Computed values

PET-OMat-S+D3(BJ) (machine-learned potential) gives BaSrZr₂O₆ (space group P4/mmm) ((001) in-plane biaxial strain of +3.6%) a strain energy per atom of 36.95 meV/atom and an average in-plane stress (σ_xx + σ_yy)/2 (tensile > 0) of 10.44 GPa. PET-OMat-S (machine-learned potential) predicts that HfZr₃C₃N (space group R3m) ((112̄0) in-plane biaxial strain of +1.6%) has a strain energy per atom of 9.518 meV/atom and an average in-plane stress (σ_xx + σ_yy)/2 (tensile > 0) of 7.365 GPa. GGA-PBE gives In₃V₃N₈ (space group P6̄) ((0001) in-plane biaxial strain of -0.8%) a strain energy per atom of 1.233 meV/atom and an average in-plane stress (σ_xx + σ_yy)/2 (tensile > 0) of -1.467 GPa. rev-vdW-DF2 gives Sb₂O₃ (space group Fd3̄m) (+1% biaxial strain in (001), no Poisson relaxation) a strain energy per atom of 0.322 meV/atom and an average in-plane stress (σ_xx + σ_yy)/2 (tensile > 0) of 0.558 GPa.